Calculated properties

[r2SCAN] Y2CO [R-3m] (remark: doubtful: the average over energy may be far from the value at the Fermi level itself, and can even change the other way): density of states N(E) averaged over approximately E_F ± 0.4 eV = 0.180 states/eV per atom
[GFN1-xTB (tight binding)] Si10GeC [Cm]: density of states N(E) averaged over approximately E_F ± 0.4 eV = 0.124 states/eV per atom, energy of mixing ΔE_mix (reference states: Si5C and Si5Ge, both in space group P3m1) = -16.50 meV atom⁻¹